Computed values

Formula, Space group, Case, Functional, Remark, Result
amorphous indium gallium zinc oxide with an atomic ratio of In:Ga:Zn = 3:1:1, -, "O atom (bonded to 3 In and 1 Ga; 3.20 Å from the defect) at an O vacancy holding two H (charge 0; as two H on metals; the missing O was bonded to 1 In and 2 Ga; nearest metals Ga at 2.0 Å, Ga at 2.2 Å, In at 2.7 Å, In at 3.4 Å and In at 3.6 Å)", LAK on r2SCAN geometries, such values missed their lab check; a learned potential made the glass, ¹⁷O NMR quadrupolar coupling parameter C_Q 3.62 MHz
"Hf_Zn-doped Zn2SnO4 (P4122) at 12.5% site fraction, 3.1×10²¹ Hf/cm³", -, "periodic supercell, dopant charge state q = 0, site next to 6 O, undoped r2SCAN cell parameters, site point group 1, SOC not included", TASK on r2SCAN geometries, "not checked against measurements; another form is close in energy, and other methods may prefer it", "CB group velocity divided by that of the pristine host, corrected for supercell folding and taken at the level one electron per impurity atom would reach 0.91; conduction-band spectral weight after unfolding, at the energy one electron per impurity atom would reach 62 %; relative Hf weight in conduction-band states at the one-electron-per-dopant filling level 5.3 %; pre-doping CB weight on the replaced atom at EF for 1 e⁻ per dopant 1.6 %"
"hydroxylated wurtzite ZnO(0001), with 5.6 bridging OH per nm²", -, "surface O atom (bonded to Zn, and to Sn of the adsorbate; accepting an H bond from O; 0.5 Å above the adsorbate-free surface's top heavy atom) beside the adsorbed product of the step O-Sn(iPr)(NMe2)2* + H2O → O-Sn(iPr)(NMe2)(OH)* + HNMe2 (earlier: Sn(iPr)(NMe2)3 binds at O-H and loses NMe2 as HNMe2), coverage 0.92 per nm²", PBEsol ΔSCF on r2SCAN+rVV10 geometries, "its lab check passed, but had no case like this; the slab has an unscreened polarization field; the slab's own field lowers the top's lines by roughly 0.2 eV against the substrate's; the product may have lower forms", "EB(O 1s) (adsorbate-free surface E_vac = 0, calibrated to one experimental line) 532.41 eV; O 1s binding energy shift relative to the substrate peak -1.12 eV"
W/Rh(110) (single adatom), -, -, GGA-PBEsol, "the adatom is metastable, as it's lower once it enters or rearranges the surface", shortest distance to an Rh atom at the most stable adsorption site 2.41 Å; elevation above the unadsorbed surface's outermost atom at the energetically lowest site 1.12 Å; net atomic charge from Bader analysis at the most stable site 0.75 e; Hirshfeld spin moment (absolute value) of the adsorbed atom at its global-minimum adsorption site 0.00 μB
Ge dangling bond back-bonded to two Ge and one O near the SiO2/Ge(001) interface, -, 0.6 Å from interface 1 on the Ge side, r²SCAN, one site in one model; the same calculation in HSE06 failed its lab check on Si and SiC, "effective electron correlation energy, U_eff, of the defect in charge state 0 -0.04 eV"
CCCC adsorbed on RuAl(110) exposing both Al and Ru atoms, -, -, RPBE//rev-vdW-DF2, the same calculation in rev-vdW-DF2 missed its lab check, ΔE_form (ref. CH4(g) and H2(g)) 7.35 eV
"P-doped CdTe (F-43m, 2.3×10²⁰ cm⁻³, 1.56% of Te sites substituted)", -, "neutral dopant repeated periodically, cell clamped at the dopant-free r2SCAN+rVV10 lattice, SO coupling ignored", r²SCAN, the same calculation in HSE06 missed its lab check, optical band gap widening 0.135 eV; optical effective mass of the valence-band holes 0.622 mₑ; Drude plasma frequency 0.708 eV
polar orthorhombic (Pca21) Hf0.5Zr0.5O2 with Ba on 6.25% of the cation sites and compensating vacancies on 3.12% of the O sites, -, "clamped to the polar phase's (001) plane at +2% biaxial strain, in its own lowest orientation, one quasi-random Hf15Zr15Ba2O62 cell", r2SCAN+rVV10, -, ECN of Ba 6.8; average length of bonds to Ba 2.623 Å; ECN of Hf 6.5; average length of bonds to Hf 2.131 Å; ECN of Zr 6.3; average length of bonds to Zr 2.142 Å
β-Si3N4(0001) surface with 6.0 NH2/nm² and 6.0 NH/nm², -, "reaction N-Zr(C5H5)(NMe2)2* + NH3 + NH3 → N-Zr(C5H5)(NH2)(NMe2)* + HNMe2 + NH3 (co-reactant's ligand exchange; following N-H* + ZrCp(NMe2)3 → N-Zr(C5H5)(NMe2)2* + HNMe2; the grafted Zr is bonded to one NH of the surface), cell area 1.50 nm²", HSE06-D3(BJ)//r2SCAN+rVV10 with a ωB97M-V cluster correction, not checked against measurements, "co-adsorption energy of both molecules before reaction, negative if bound -0.67 eV; ΔE_rxn (separated reactants → separated products) 0.18 eV; net energy change for adsorption plus surface reaction, starting from separated reactants and excluding product desorption -0.40 eV; E_des (both gaseous products) 0.58 eV"
cubic yttrium sesquioxide, Ia-3, "Bi at the Y position (Bi_Y), on Y bonded to 6 O at 2.28 Å on average, magnetization 1 μB per cell at charge -1 and 0 μB per cell at charge -2, not the lowest-energy form at charge -1", HSE, one charge is never the lowest (negative U); the host also self-traps holes; such values missed their lab check, emission FWHM at 0 K for hole capture in charge state -2 0.44 eV
dissociation step *SiF(CH3)3 → *SiF(CH3)2 + *CH3 on the (110) facet of W, -, -, rev-vdW-DF2, not checked against measurements, reaction energy with each species adsorbed separately -1.08 eV
oxygen vacancy near the interface between Al2O3 and As-terminated GaAs(001), -, "2.5 Å into the amorphous Al2O3 from interface 1, the upper As-terminated (001) face of GaAs against Al2O3, at a site bonded to 3 Al, Fermi level at the VBM of GaAs, against O2 molecules", HSE, one site in one model; a lower structure may be missing; not checked against measurements, "ΔEf, charge state +2 7.41 eV"
4H-carborundum, -, "Ge–Be complex (Ge_Si–Be_Si), 4H polytype, charge -2, on the Si site with 4 C at 1.89 to 1.90 Å, atom: Be with 4 C at 1.87 to 1.92 Å, part of the defect", HSE06 ΔSCF on r2SCAN geometries, "such values missed their lab check, which had only other elements", Be 1s core-level shift with respect to Be_Si in the -2 charge state -0.07 eV
TiAl (titanium monoaluminide), P4/mmm, "CuAu-type (L1_0), balanced biaxial tension within (100), zero stress normal to the plane", r²SCAN, "run without spin, though a magnetic state lies lower at the highest stress", change in volume when biaxially strained by 0.8% 0.8 %; change in volume when biaxially strained by 2% 1.9 %; change in volume when biaxially strained by 4% 3.4 %; change in volume when biaxially strained by 6% 5.0 %; change in volume when biaxially strained by 8% 6.2 %; change in volume when biaxially strained by 9% 6.5 %
amorphous indium gallium zinc oxide with an atomic ratio of In:Ga:Zn = 2:3:1, -, "In atom (bonded to 6 O; 3.83 Å from the defect) at interstitial H (charge -1; as a hydroxyl; nearest metals Ga at 2.3 Å, Ga at 2.3 Å, Ga at 2.7 Å, In at 2.8 Å and In at 2.9 Å)", r²SCAN, "not checked against measurements; a learned potential made the glass; metals trap two of the electrons, and in HSE06 such forms are almost never as stable as charge +1; without the cell's charged background, about 0.2 eV higher per unit of positive charge; with the core hole its sign may differ", initial-state ΔBE(In 1s) vs. the In mean in the defect-free film 0.44 eV; initial-state ΔBE(In 1s) vs. the same atom without the defect -0.05 eV
α-quartz silicon(IV) oxide, P3221, "Bi at the Si position (Bi_Si), charge 0, spin 1/2, about C1 symmetry, nucleus: Si with 4 O at 1.60 to 1.62 Å, 4.27 Å from the atom with the most spin", HSE, the isotropic part lacks core polarization, ²⁹Si A-tensor principal component of least magnitude -10.8 MHz; ²⁹Si hyperfine parameter A2 (principal values ordered by magnitude) -10.9 MHz; largest-magnitude principal value of the ²⁹Si hyperfine tensor -15.0 MHz